First-principles data

Task: estimate the r2SCAN meta-GGA result for TcO3 (space group P4/nmm).
Answer: total magnetic moment per atom 0.00 μ_B/atom

Q: What does r2SCAN+rVV10 give for Zn2AsI (space group I-42d)?
A: The total magnetic moment per atom is 0.00 μ_B/atom.

Task: estimate the r2SCAN meta-GGA result for ErPtZn (space group Pnma) (remark: 4f moments left out).
Answer: total magnetic moment per atom 0.00 μ_B/atom

Task: estimate the r2SCAN meta-GGA result for CsZn2InTe4 (space group P2).
Answer: total magnetic moment per atom 0.00 μ_B/atom

Task: estimate the r2SCAN+rVV10 result for Mg2WTe2Cl4 (space group R3m).
Answer: total magnetic moment per atom 0.00 μ_B/atom

Task: estimate the r2SCAN+D4 result for BOF (space group Pbca).
Answer: total magnetic moment per atom 0.00 μ_B/atom

Task: estimate the r2SCAN meta-GGA result for YBS3 (space group Pna21).
Answer: total magnetic moment per atom 0.00 μ_B/atom

Task: estimate the r2SCAN+rVV10 result for Sr3Fe2O5Br2 (space group I4/mmm).
Answer: total magnetic moment per atom 0.00 μ_B/atom